When BaCo2F6 (space group P-31m) (+2.4% uniaxial strain along [11-20]) is calculated with LDA+U, the net spin moment is 0.67 Bohr magnetons per atom.
We ran r2SCAN meta-GGA on Pt3Ir3GeSi2 (space group P-62m) and found that its cell volume per atom is 14.6 Å³ per atom.
We ran optB88-vdW on VMoN2 (space group No. 58) (remark: doubtful: it includes the strain energy of another functional's geometry) and found that its formation energy is -1.16 eV atom⁻¹.
We ran PET-OMat-S (machine-learned potential) on InSnSb (space group No. 216) and found that its frequency of the lowest Γ-point optical mode (negative values denote imaginary frequencies) is 55.67 1/cm.
When La4Ga2Sn3Ge3 (space group No. 5) is calculated with HISS, the DOS within ~0.4 eV of EF is 0.355 states/eV per atom.
When spinel Ni2GeO4 (ε_biax = +1% in the (001) plane) is calculated with r2SCAN meta-GGA (remark: without LO-TO splitting), the top zone-centre optical mode is 729 1/cm.
When ScPSe (space group No. 139) is calculated with DFT (PBEsol), the formation energy is -1.31 eV atom⁻¹.
We ran r2SCAN meta-GGA on HfZr2GeC4 (space group No. 156) (remark: without LO-TO splitting) and found that its top zone-centre optical mode is 693 1/cm.